Simulation summary

When a (111)-oriented gamma-Ge3N4 surface [Fd-3m] (terminated by half a layer of Ge, with 4 N beneath, from the bulk band edges) is calculated with hybrid DFT (HSE06), the ionization potential (IP) is 6.42 eV.

We ran hybrid DFT (HSE06) on a (11-23)-oriented rhombohedral YSc3(BO3)4 surface [R32] (O-terminated, with 3 O beneath, from the bulk band edges) and found that its ionization potential (IP) is 7.97 eV.

When a (110)-oriented tetragonal Ba7SrTi8O24 surface [I4mm] (terminated by half a layer of O, with Ba3SrTi4O4 beneath, from the bulk band edges) is calculated with hybrid DFT (HSE06), the ionization potential (IP) is 6.95 eV.

When a (21-30)-oriented wurtzite InAs surface [P63mc] (InAs-terminated, with InAs beneath, from the bulk band edges) is calculated with hybrid DFT (HSE06), the ionization potential (IP) is 5.15 eV. Experiment gives InAs (F-43m) an ionisation energy of 5.3 eV (photoemission threshold).

We ran hybrid DFT (HSE06) on a (101)-oriented tetragonal TiSn2O6 surface [P42/mnm] (terminated by half a layer of Ti, with O beneath, from the bulk band edges) and found that its ionization potential (IP) is 8.34 eV.

When a (10-1)-oriented monoclinic CsYMo2O8 surface [P2/c] (terminated by half a layer of O, with O beneath, from the bulk band edges) is calculated with DFT (r2SCAN), the ionization potential (IP) is 7.72 eV.

When a (110)-oriented cubic Ga4AsP3 surface [P-43m] (Ga2AsP-terminated, with Ga2P2 beneath, from the bulk band edges) is calculated with hybrid DFT (HSE06), the ionization potential (IP) is 5.61 eV.

When a (10-11)-oriented trigonal AlGeP surface [P3m1] (Al-terminated, with P beneath, from the bulk band edges) is calculated with hybrid DFT (HSE06), the ionization potential (IP) is 5.80 eV.

We ran DFT (r2SCAN) on a (100)-oriented cubic GeAs4S8 surface [F-43m] (As2S4-terminated, with Ge beneath, from the bulk band edges) and found that its ionization potential (IP) is 5.52 eV.

When a (10-10)-oriented wurtzite CuH surface (CuH-terminated, with CuH beneath, from the bulk band edges) is calculated with DFT (r2SCAN), the ionization potential (IP) is 4.57 eV.

We ran hybrid DFT (HSE06) on a (100)-oriented cubic Zr3N4 surface (terminated by half a layer of Zr, with 2 N beneath, from the bulk band edges) and found that its ionization potential (IP) is 3.73 eV.

When a (010)-oriented monoclinic Na3YBr6 surface [P21/c] (terminated by half a layer of Br, with half a layer of Br, Na, Br, NaY, Br, Na, 2 Br, 2 Br and Na beneath, from the bulk band edges) is calculated with hybrid DFT (HSE06), the ionization potential (IP) is 7.84 eV.